GGA-PBEsol predicts that rhombohedral PdAgN₂ (R3̄m, #166) has a formation energy per atom of 0.92 eV atom⁻¹.

r²SCAN gives cubic ScAu₄Sn (F4̄3m, #216) a formation energy per atom of -0.24 eV atom⁻¹.

r²SCAN gives SrCaAg2 (Fm-3m) a formation energy per atom of -0.24 eV atom⁻¹.

optB88-vdW predicts that rhombohedral GaAlAsSb (R3m, #160) (remark: doubtful: it includes the strain energy of another functional's geometry) has a formation energy per atom of -0.30 eV atom⁻¹.

r²SCAN+D3(BJ)-ATM gives cubic CuInSn (F4̄3m, #216) a formation energy per atom of -0.02 eV atom⁻¹.

RPA@r²SCAN predicts that hexagonal AsSCl (P6₃mc, #186) (remark: doubtful: it includes the strain energy of another functional's geometry) has a formation energy per atom of -0.37 eV atom⁻¹.

HSE predicts that antiperovskite La₃CSn (remark: doubtful: it includes the strain energy of another functional's geometry) has a formation energy per atom of -0.59 eV atom⁻¹.

r²SCAN predicts that Zn3Sn3Sb5P (Cm) has a formation energy per atom of -0.10 eV atom⁻¹.

DFT-LDA predicts that tetragonal Ti₄C (I4₁/amd, #141) (remark: doubtful: it includes the strain energy of another functional's geometry) has a formation energy per atom of -0.29 eV atom⁻¹.

GGA-PBEsol predicts that TaMo3CN (Imm2) has a formation energy per atom of -0.40 eV atom⁻¹.

r²SCAN+D3(BJ) gives tetragonal Ba₂ZrTaO₆ (P4/mmm, #123) a formation energy per atom of -3.41 eV atom⁻¹.

rVV10 predicts that monoclinic PdGeS₂Se (C2/m, #12) has a formation energy per atom of -0.39 eV atom⁻¹.